Simulation summary

Hg substituting for Ga (next to 4 Co and 4 Fe) in FeCo3Ga4 (P4/mmm, #123) (1 in 16) was studied in DFT (PBEsol), where its DOS near EF (about ±0.4 eV) equals 0.693 states/eV per atom, its spin polarization P close to the Fermi level equals -24.20 %, its net magnetic moment of the simulation cell (spin only) equals 6.916 Bohr magnetons and its maximum site-projected spin moment equals 1.885 Bohr magnetons.